First-principles data

We ran hybrid DFT (HSE06) on RhPt2Zn (R-3m) (remark: doubtful: it includes the strain energy of another functional's geometry) and found that its enthalpy of formation is -0.3 eV/atom.
When Cu2ZnGa2Se5 (Cm) is calculated with hybrid DFT (HSE06), the strong-absorption onset (α = 10 μm⁻¹) is 2.317 eV, the reflectance at 589 nm is 26.19 %, the index of refraction at 589 nm is 3.057, the optical extinction coefficient at a wavelength of 589 nm is 0.329, the index of refraction at 193 nm is 2.555 and the optical extinction coefficient at a wavelength of 193 nm is 1.694.
We ran MS-PBEl on the (010) InAl2NAs2 surface (Cm) (7.5 Å thick) and found that its ionization potential (IP) is 5.0 eV.
When YSc2Sb3 (I4/mmm) is calculated with SevenNet-0 (machine-learned potential), the polycrystalline shear modulus in the Voigt-Reuss-Hill approximation is 17.06 GPa, the VRH Young's modulus is 46.49 GPa, the elastic stiffness c11 is 79.01 GPa, the elastic stiffness c12 is 61.76 GPa, the elastic stiffness c13 is 27.48 GPa and the elastic stiffness c33 is 114.7 GPa.
When a neutral Te vacancy (site 6 of 9) in Zn10STe9 (P1) (40-atom cell, from the pure elements) is calculated with optB86b-vdW (remark: doubtful: it includes the strain energy of another functional's geometry), the formation enthalpy is 2.9 eV.
We ran PET-OMat-S (machine-learned potential) on NiAg2Al5 (R3m) and found that its softest optical mode frequency at q = 0 (negative if unstable) is 40.29 cm-1.
When Y2NiSi2 (C2/m) is calculated with DFT (r2SCAN) (remark: doubtful: it includes the strain energy of another functional's geometry), the enthalpy of formation is -0.9 eV/atom.
We ran DFT (PBEsol) on a neutral vacancy on the indium sublattice (V_In) (site 1 of 5) in In5AlN5As (P1) (24 atoms/cell) (remark: doubtful: a missing or small moment may come from starting with too little spin, or none) and found that its near-Fermi-level density of states (DOS, window half-width ≈ 0.4 eV) is 0.237 states/eV per atom.
When substitutional hafnium on the nickel site (Hf_Ni) in NiAl2O4 (I41/amd) (1 of 4 replaced) is calculated with HISS (remark: doubtful: the cell isn't fully relaxed), the near-Fermi-level density of states (DOS, window half-width ≈ 0.4 eV) is 0.000 states/eV per atom, the net spin magnetization integrated over the cell is 4 μB and the highest spin moment of any atom is 1.725 μB.
When DyPd2Pb (Fm-3m) is calculated with PBEsol+U (remark: doubtful: the run may have ended in a false, metastable or unconverged electronic or spin state), the magnetization M is 1.1 Bohr magnetons per atom.
When a (100) film of Rb2NiSb2 (about 7 Å thick (on the ordered crystal's own axes), with Bi for the outermost Sb) is calculated with DFT (PBEsol), the CBM depth below vacuum is 2.2 eV.
We ran hybrid DFT (HSE06) on Mg11AuZn2Ga2 (P1) (intermediate pair) (remark: doubtful: it includes the strain energy of another functional's geometry) and found that its E_int of the pair (< 0 for attraction) is -0.146 eV.
We ran hybrid DFT (HSE06) on the (001) surface of Fe2Pd7 (Fmmm) (11.6 Å film) and found that its WF is 4.6 eV.
When the (110) Ca2V2O7 surface (C2/m) (11.2 Å thick) is calculated with r²SCAN+D3(BJ)-ATM, the ionization potential (IP) is 7.0 eV.
When MgHg4SSe4 (Cm) is calculated with PET-MAD-S 1.6 (machine-learned potential), the cell volume per atom is 28 Å³/atom.
When a neutral vacancy on the gallium sublattice (V_Ga) in Ni4Zn3Ga (Pmma) (32 atoms/cell) is calculated with hybrid DFT (HSE06), the near-Fermi-level density of states (DOS, window half-width ≈ 0.4 eV) is 0.313 states/eV per atom.
We ran DFT (r2SCAN) on substitutional sodium on the indium site (Na_In) in delafossite CuInO2 (1 of 7 replaced) and found that its a-axis lattice constant is 3.301 Å, its lattice parameter c is 17.47 Å, its ⟨d⟩ from the doped site to its 6 NNs is 2.348 Å and its atomic volume change ΔΩ/Ω_0 is -0.141 %.
We ran rVV10 on a two-dimensional crystal of InNbO3 (R-3) (1L nanosheet) and found that its calculated band gap is 2.6 eV.
When substitutional germanium on the arsenic site (Ge_As) (site 1 of 4) in In7GaAs4Sb4 (Pm) (1 of 8 replaced) is calculated with DFT (PBEsol), the substitution energy is 0.7 eV.
We ran DFT (r2SCAN) on Y substituting for La in LaAuS2 (Pbcm) (1 in 8) and found that its calculated widest DOS gap near the Fermi level E_F is 1.548 eV and its calculated HOMO-LUMO energy gap ΔE_HL is 1.548 eV.
When Ba4Sr2O5N (C2/c) (two solute atoms far from each other) is calculated with B3LYP (remark: doubtful), the calculated widest DOS gap near the Fermi level E_F is 2.604 eV.
When the (100) Pt7Ag5 surface (P2/m) (5.9 Å thick) is calculated with DFT (r2SCAN), the nearest-neighbor distance averaged over all atoms is 2.726 Å, the separation of the film's two opposite outermost atomic planes is 4.299 Å and the shortest interatomic distance d_min is 2.668 Å.
When a neutral vacancy on the sulfur sublattice (V_S) (site 8 of 9) in Hf4ZrS9Te (P3m1) (45 atoms/cell) is calculated with rVV10, the near-Fermi-level density of states (DOS, window half-width ≈ 0.4 eV) is 0.322 states/eV per atom.
We ran hybrid DFT (HSE06) on Zr substituting for Ta in TaWMoCo9 (R3m) (1 in 4) and found that its near-Fermi-level density of states (DOS, window half-width ≈ 0.4 eV) is 0.403 states/eV per atom.
We ran AM05 on the (10-10) MgZnSSe surface (P63mc) (10.4 Å thick) and found that its ionization potential (IP) is 5.7 eV.
We ran hybrid DFT (HSE06) on a neutral vacancy on the tin sublattice (V_Sn) (site 1 of 3) in Mg6Sn5Bi (C2/m) (supercell size: 24 atoms, reference: pure elements) (remark: doubtful: it includes the strain energy of another functional's geometry) and found that its formation enthalpy is 0.5 eV.
When the (11-20) InSnSb surface (R3m) (6.3 Å thick) is calculated with mBEEF, the near-Fermi-level density of states (DOS, window half-width ≈ 0.2 eV) is 0.184 states/eV per atom.
We ran optB86b-vdW on Hf3Ti2C5 (C2/m) and found that its near-Fermi-level density of states (DOS, window half-width ≈ 0.4 eV) is 0.157 states/eV per atom.
When the (100) Au3Ag8 surface (C2/m) (8.7 Å thick) is calculated with r²SCAN+SOC, the calculated band gap is 0.0 eV.
When substitutional aluminum on the tungsten site (Al_W) in χ-WCo3 (1 of 6 replaced) is calculated with DFT (r2SCAN) (remark: doubtful: it includes the strain energy of another functional's geometry), the substitution energy is -0.7 eV.
When the (11-20) Ge6SiC surface (R3m) (3.8 Å thick) is calculated with HISS, the calculated minimum direct band gap is 1.282 eV.
When substitutional iron on the copper site (Fe_Cu) in CuAu-ordered CuInS2 (P-4m2) (1 of 8 replaced) is calculated with hybrid DFT (HSE06) (remark: doubtful: it includes the strain energy of another functional's geometry), the substitution energy is 0.5 eV.